formula, case, functional, remark, result
gas-phase reaction C6H5NH2 + cyclo[OSiH2OSiH2] → C6H5NHSiH2OSiH2OH, second reactant: a molecular model of a siloxane ring of two Si; surface modeled: silica, ωB97X-D3(BJ), -, separation in the product of the hydrogen and nitrogen atoms whose bond was cleaved 3.16 Å; Mayer bond index for the cleaved H-N bond in the product 0.00; length of the newly formed H–O bond in the product 0.96 Å; BO_Mayer(H–O) of the new bond in the product 0.92; length of the newly formed Si–N bond in the product 1.73 Å; BO_Mayer(Si–N) of the new bond in the product 1.10
transition state of the gas-phase protolysis Si(CH3)3(N(CH3)2) + HI → SiI(CH3)3 + HN(CH3)2, reaction step 2 of 2 on the singlet potential energy surface, ωB97X-D3(BJ), -, d(H–N) for the bond formed by the reaction 1.02 Å; Mayer bond order of the new H–N bond made by the reaction 0.91
reactant complex of the gas-phase reaction Zr(N(CH3)2)4 + Si(OH)(NH2)3 → Zr(OSi(NH2)3)(N(CH3)2)3 + HN(CH3)2, singlet; second reactant: a molecular model of a silanol on nitride; surface modeled: silicon nitride, ωB97X-D3(BJ), -, d(H–N) for the bond formed by the reaction 1.86 Å; Mayer bond order of the new H–N bond made by the reaction 0.07
transition-state structure for vapor-phase formation of C₆H₅NHSiH₂OSiH₂OH from C₆H₅NH₂ and cyclo-(OSiH₂OSiH₂), singlet path; second reactant: a molecular model of a siloxane ring of two Si; surface modeled: silica, ωB97X-D3(BJ), -, breaking hydrogen–nitrogen bond distance 1.06 Å; MBO(H–N) for the breaking bond 0.82; breaking silicon–oxygen bond distance 2.31 Å; MBO(Si–O) for the breaking bond 0.32; length of the developing hydrogen–oxygen bond 1.66 Å; Mayer bond order of the forming H-O bond 0.16
addition reaction MoO₂Cl₂ + NH₃ → MoO(NH₂)(OH)Cl₂ in the gas phase, -, ωB97X-D3(BJ), -, separation in the product of the hydrogen and nitrogen atoms whose bond was cleaved 4.12 Å; Mayer bond index for the cleaved H-N bond in the product 0.00; length of the newly formed Mo–N bond in the product 1.91 Å; BO_Mayer(Mo–N) of the new bond in the product 1.28; length of the newly formed H–O bond in the product 0.97 Å; BO_Mayer(H–O) of the new bond in the product 0.94
reactant complex of the gas-phase reaction Zr(N(CH3)2)4 + HOSiH2OSiH2OH → Zr(OSiH2OSiH2OH)(N(CH3)2)3 + HN(CH3)2, singlet; second reactant: a molecular model of a pair of neighbouring silanols; surface modeled: silica, ωB97X-D3(BJ), -, d(H–N) for the bond formed by the reaction 1.91 Å; Mayer bond order of the new H–N bond made by the reaction 0.07
gas-phase reaction Zr(N(CH3)2)4 + cyclo[NHSiH2NHSiH2] → Zr(cyclo[NSiH2NHSiH2])(N(CH3)2)3 + HN(CH3)2, second reactant: a molecular model of a silazane ring of two Si; surface modeled: silicon nitride, ωB97X-D3(BJ), a structure keeps a stray imaginary mode, length of the reacting H–N bond in the second reactant 1.00 Å; H–N Mayer bond order in the second reactant (reacting bond) 0.96
gas-phase reaction C6H5NH2 + Si(NH2)(OSiH3)3 → NH3 + Si(OSiH3)3(NHC6H5), second reactant: a molecular model of an amino group on oxide; surface modeled: silicon oxynitride, ωB97X-D3(BJ), -, interatomic distance R(H-N) of the newly created bond in the first product 1.01 Å; BO_Mayer(H–N) of the new bond in product 1 1.00; Si-N bond length in the second product (bond formed by the reaction) 1.71 Å; Mayer's bond order for the new silicon-nitrogen bond in the second-listed product 1.18; Hirshfeld net atomic charge on the silicon atom at the site of reaction in the second product 0.59 e
the gas-phase addition MoO2I2 + NH3 → MoO(NH2)(OH)I2, -, ωB97X-D3(BJ), -, separation in the product of the hydrogen and nitrogen atoms whose bond was cleaved 4.20 Å; Mayer bond index for the cleaved H-N bond in the product 0.00; length of the newly formed Mo–N bond in the product 1.91 Å; BO_Mayer(Mo–N) of the new bond in the product 1.29; length of the newly formed H–O bond in the product 0.96 Å; BO_Mayer(H–O) of the new bond in the product 0.94
reactant complex of the gas-phase reaction Si(CH3)3(N(CH3)2) + Si(OH)2(OSiH3)2 → Si(CH3)3(OSi(OH)(OSiH3)2) + HN(CH3)2, singlet; second reactant: a molecular model of a geminal silanol; surface modeled: silica, ωB97X-D3(BJ), -, d(H–N) for the bond formed by the reaction 1.75 Å; Mayer bond order of the new H–N bond made by the reaction 0.12
transition state of the gas-phase silylation Ti(N(CH3)2)2Cl2 + SiH4 → Ti(N(CH3)2)(SiH3)Cl2 + HN(CH3)2, along the singlet reaction coordinate, ωB97X-D3(BJ), -, length of the developing hydrogen–nitrogen bond 1.37 Å; Mayer bond order of the forming H-N bond 0.31